Computed values

Within r²SCAN+U, with PBEsol+U's ε∞, CaCoTi2O6 (space group P42/nmc, #137) is found to have a static dielectric constant ε_0 of 137.7.

The (201) facet of Sc7Ti4N12 (space group C2/m, #12) was studied in r²SCAN, where its surface formation energy equals 1.25 J m⁻².

MgFeScO4 (space group P4122, #91) was studied in r²SCAN+U, where its mean atomic volume equals 11.1 A^3/atom.

Within r²SCAN+U with independent particles and G0W0's gap, where absorption reaches 1 per μm, BiCrO3 (space group R3c) (gap: G0W0, wavelength: 193, thickness: 500) (remark: by direct transitions alone, 0.16 eV above the indirect gap) is found to have a photon energy at which the absorption coefficient reaches 1 μm⁻¹ of 3.01 eV.

Within r²SCAN, the (112) facet of Ta2ZnAl5 (space group P4/mmm, #123) is found to have a vacuum work function of 4.30 eV.

Within r²SCAN, Ni6SbO8 (space group Fm-3m, #225) is found to have a bulk modulus B of 161 GPa.

MgCdZn2Si3As6S (space group P1, #1) was studied in r²SCANh, where its mean atomic volume equals 22.4 A^3/atom.

Within r²SCAN, the (10-12) facet of MoZn2 (space group P63/mmc, #194) is found to have a vacuum work function of 4.34 eV.

Within r²SCAN+U, NaLiCu2O4 (space group P2/m) is found to have an elastic shear modulus of 43 GPa and a Young modulus of 109 GPa.

Within r²SCAN, SrCdO2 (space group R-3m, #166) is found to have a density of 6.49 g/cm3, an E_compound − E_competing phases of 23 meV per atom and a cohesive energy of 4.24 eV per atom.

Within r²SCAN+rVV10, RbBaP (space group Pbcn, #60) is found to have a formation energy per atom of -0.88 eV per atom.

Cd2B9N9 (space group P2/m, #10) (wavelength: 633, thickness: 10) was studied in r²SCAN, where its smallest principal plasma frequency ħω_p equals 0.00 eV, its middle principal plasma frequency normalised by the highest equals 0.99, its optical transmission window width above the lowest-energy plasmon equals 2.55 eV, its reflectance at 633 nm equals 66 %, its −ε_1/ε_2 at 633 nm equals 0.00 and its L* equals 83.

Within r²SCAN, PaO2Br (space group Cmcm, #63) is found to have a total magnetic moment per atom of 0.00 μB per atom.

Within r²SCAN+U, CsCoMn2O6 (space group P-31m) is found to have a formation energy per atom of -1.81 eV per atom.

Within r²SCAN+U, PbVO3 (space group P21/m) is found to have a formation energy per atom of -2.06 eV per atom.

Within r²SCAN, Hf3Ti2TaN6 (space group Cm, #8) is found to have a total magnetic moment per atom of 0.00 μB per atom.

LiCr(TeO3)2 (space group P3, #143) was studied in r²SCAN+U, where its frequency of the softest optical mode at the Brillouin-zone center equals 78 cm⁻¹.

The (01-12) facet of Y2InBi3 (space group P-3m1, #164) was studied in r²SCAN, where its vacuum work function equals 4.16 eV.

Within PBEsol, HoCoSi (space group Pnma) is found to have a formation energy per atom of -0.81 eV per atom.

cubic BN was studied in r²SCAN, for one domain at 0 K, where its magnitude of d_33 along [001] equals 0.0 pC/N.

Tl4Al3Si3O12F (space group P-43n, #218) was studied in r²SCAN, where its total magnetic moment per atom equals 0.00 μB per atom.

KC4 (space group Immm, #71) was studied in r²SCAN+rVV10, where its formation energy per atom equals -0.03 eV per atom.

Within r²SCAN, GeTeO5 (space group C2/c, #15) is found to have a bulk modulus B of 90 GPa.

Within r²SCAN, ZnPtO3 (space group R-3) is found to have a calculated E_g of 2.03 eV.